DFT results

At the DFT (r2SCAN) level, Ag substituting for Ga in zinc blende gallium monophosphide (F$\bar{4}$3m) (lowest-energy configuration for each charge state) (remark: not checked against measurements) shows an isotropic elastic dipole in charge state -2 with the Fermi level at the VBM (positive for lattice expansion) of 2.7 eV.

According to rev-vdW-DF2, the reaction Ti(CH3)2(NH3)Cp2* → Ti(CH3)(NH3)Cp2* + CH3* on N/Ti-terminated TiN(100) (remark: this method puts whole depositions too far uphill) has an energy of reaction with all species adsorbed separately of -0.29 eV.